When the reaction [C4H9S]* + Y(MeCp)3 → MeCp* + [C4H9S]Y(MeCp)2 (Y(MeCp)3 = tris(methylcyclopentadienyl)yttrium) at a full inhibitor layer of butanethiol (bound by BuSH → C4H9S* + ½ H2; 5.6 per nm²), less one molecule per cell, on clean (100)-oriented TiN surface (surface cell area 1.78 nm², p = 10 Pa) is calculated with transition-state theory on optB88-vdW//r2SCAN+rVV10 (remark: not checked against measurements; from a constrained structure, not a true saddle; its electronic state is in doubt; the final products' energy is unknown; the reference layer relaxed to a lower form; with estimated vibrations), the log10(net TOF / s⁻¹) at 150 °C, without competing reactions is -45.7, the log10(net TOF / s⁻¹) at 250 °C, without competing reactions is -37.4 and the log10(net TOF / s⁻¹) at 350 °C, without competing reactions is -31.8.